First-principles data

Crystal	Case	Theory	Remark	Electron injection barrier shift (positive = EWF increase) [eV]
F_O substitution in the TiN(001)/amorphous HfO2/TiN(001) sandwich containing 5.2 extra O per nm²	distance to the outermost electrode plane 1.9 Å, interface 1, neighbours: 1 Hf, 1 Ti, sheet density 8.6×10¹³ cm⁻²	DFT-PBEsol	one site in one model; only its sign was checked against measurements	-0.09